Computed values

ferroelectric orthorhombic HfO₂, Ti_Hf, charge +1, spin 1/2, about C1 symmetry, nucleus: O with 3 Hf at 2.02 to 2.19 Å, 5.06 Å from the atom with the most spin | PBEsol on HSE06 geometries (remark: a lower, rearranged state exists; the electron may be partly the host's own) | isotropic ¹⁷O hyperfine coupling a: -2.13 MHz | axial ¹⁷O hyperfine coupling b (A∥ = a + 2b): -4.84 MHz | quadrupole coupling eQVzz/h of ¹⁷O: 1.58 MHz | net spin on the atom (in its Voronoi cell): 0.030 electrons
monoclinic Ga₂O₃, In_Ga-Fe_Ga associate, charge 0, spin 5/2, on the Ga site with 6 O at a mean 2.00 Å and the Ga site with 6 O at a mean 2.00 Å, about C1 symmetry, nucleus: O with 1 Ga at 1.82 Å, 1 Fe at 1.94 Å and 1 In at 2.10 Å, 1.94 Å from the atom with the most spin | DD-PBE0 on HSE06 geometries | isotropic ¹⁷O hyperfine coupling a: -14.1 MHz | axial ¹⁷O hyperfine coupling b (A∥ = a + 2b): -2.34 MHz | quadrupole coupling eQVzz/h of ¹⁷O: 3.90 MHz | net spin on the atom (in its Voronoi cell): 0.138 electrons